{"compound": "wurtzite GaN", "space_group": "P63mc", "system": "In on Ga's site next to a vacancy of N, charge +2, spin 1/2, about Cs symmetry, nucleus: Ga with 3 N at 1.88 Å, 3.38 Å from the atom with the most spin", "method": "PBEsol on HSE06 geometries", "⁶⁹Ga quadrupolar coupling constant CQ [MHz]": 93.1, "net spin within the atom's Voronoi cell [electrons]": 0.079}